Calculated properties

[r²SCAN] YCo₄Sn₄Ge₂ in #121: single-crystal elastic constant C11 = 217 GPa, single-crystal elastic constant C12 = 59.1 GPa, single-crystal elastic constant C13 = 75.5 GPa, single-crystal elastic constant C33 = 241 GPa, single-crystal elastic constant C44 = 67.0 GPa, single-crystal elastic constant C66 = 21.2 GPa
[r²SCAN] MnNi₂CuN in #123: CIELAB lightness = 74, colour parameter a* = 8, CIE 1976 b* coordinate = 5, CIELAB chroma C* = 9
[r²SCAN+rVV10] CaLa₃Y₂Se₆ in #12: compression modulus = 75 GPa
[r²SCAN] Ta₃WB₄ in #6 (remark: metallic, and in good metals electrons carry most of the heat): Pugh ratio (K/G) = 1.42, longitudinal sound velocity = 6.48 km/s, S-wave velocity V_S = 3.91 km/s, mean sound velocity v_m = 4.32 km/s, Debye temp. = 578 K, minimum lattice thermal conductivity κ_min = 1.6 W m-1 K-1